According to DFT-PBEsol, phenacite-type Ge3N4 (+2.4% biaxial strain in the (0001) plane, other dimensions held) (remark: doubtful) has a hole effective mass (harmonic mean over directions) of 3.389 mₑ and an E(ε) − E(0) of 18.55 meV per atom.
According to DFT (LDA), CsAu in No. 221 (-0.75% uniaxial strain along [111]) has a hole effective mass (harmonic mean over directions) of 0.096 mₑ, an E(ε) − E(0) of 0.230 meV per atom and a uniaxial tensile stress (negative in compression) of -0.282 GPa.
At the DFT-PBEsol level, scheelite-type AgTcO4 in No. 88 (+1% uniaxial strain along [001]) (remark: doubtful) shows a hole effective mass (harmonic mean over directions) of 1.978 mₑ.
At the vdW-DF-cx level, CaCl2-type CaBr2 (+1.2% biaxial strain in the (100) plane) shows a hole effective mass (harmonic mean over directions) of 0.853 mₑ, an E(ε) − E(0) of 0.876 meV per atom and a mean in-plane normal stress in the tension-positive convention of 0.354 GPa.
At the PBEsol+U level, GeTiO3 in No. 38 shows a hole effective mass (harmonic mean over directions) of 0.754 mₑ.
Measurements on TiO2 (I41/amd) find a hole mass of 0.8 m_e (anatase, 298 K). At the DFT-PBE level, anatase (TiO2) shows a hole effective mass (harmonic mean over directions) of 1.486 mₑ.
At the MS2 level, high quartz (SiO2) (+4.5% biaxial strain in the (0001) plane) (remark: doubtful) shows a hole effective mass (harmonic mean over directions) of 2.671 mₑ.
According to WC, LaYTaNbO8 in No. 3 has a hole effective mass (harmonic mean over directions) of 1.881 mₑ.